Computed values

Calculations on the (001) surface of FePd2Ni6 (C2/m) (10.8 Å film) with DFT-HSE06 yield a calculated band gap of 0.00 eV.
Calculations on ordered Cd<sub>0.1</sub>Hg<sub>0.1</sub>Zn<sub>0.8</sub>Se<sub>0.6</sub>Te<sub>0.4</sub> (C2, no. 5) with DFT-r2SCAN yield a calculated band gap of 1.04 eV.
With r²SCAN+rVV10, we obtain for the (1 0 1) face of Hf<sub>5</sub>NbRu<sub>4</sub> (P4/mmm, no. 123) (12.6 Å slab) a calculated band gap of 0.00 eV.
With HSEsol, we obtain for ordered BaSe<sub>0.5</sub>Te<sub>0.5</sub> (Pmmn, no. 59) a calculated band gap of 2.33 eV.
With HSE12, we obtain for the (100) surface of Au4Ag5In (C2/m) (21.7 Å film) a calculated band gap of 0.00 eV.
With HSEsol, we obtain for the (1 1 0) face of CaHf<sub>4</sub>Zn<sub>5</sub> (P4/mmm, no. 123) (4.7 Å slab) a calculated band gap of 0.00 eV.
With r²SCAN+D4, we obtain for the (1 0 0) face of ordered Mg<sub>0.2</sub>Cd<sub>0.4</sub>Hg<sub>0.4</sub>S (I-4m2, no. 119) (4.1 Å slab) a calculated band gap of 2.08 eV.
Calculations on the (1 1 0) face of Ti<sub>2</sub>TaGe (P4/mmm, no. 123) (9.4 Å slab) with DFT-HSE06 yield a calculated band gap of 0.00 eV.
Calculations on the (101) surface of Zr5Fe4Rh (P4/mmm) (6.2 Å film) with DFT-HSE06 yield a calculated band gap of 0.00 eV.
With DFT-HSE06, we obtain for the (1 0 0) face of Y<sub>4</sub>CSn<sub>2</sub> (I4/mmm, no. 139) (4.7 Å slab) a calculated band gap of 0.62 eV.
Calculations on ZnGa<sub>2</sub>S<sub>2</sub>Te<sub>2</sub> (P1, no. 1) with DD-RSH-CAM yield a calculated band gap of 2.42 eV.
Calculations on B4PAsBiSb (Pm) with DFT-r2SCAN yield a calculated band gap of 0.42 eV.
With DFT-HSE06, we obtain for a (010) film of Pt<sub>2</sub>B (film thickness ~8 Å) a calculated band gap of 0.00 eV.
With DFT-PBEsol, we obtain for the (1 0 0) face of Ta<sub>2</sub>Pt (I4/mcm, no. 140) (12.7 Å slab) a calculated band gap of 0.00 eV.
With HISS, we obtain for the (11-20) face of CaVGe<sub>3</sub> (P6<sub>3</sub>/mmc, no. 194) (12.3 Å slab) a calculated band gap of 0.00 eV.
Calculations on a (11-20) film of TiSe (film thickness ~8 Å) with DFT-HSE06 yield a calculated band gap of 0.00 eV.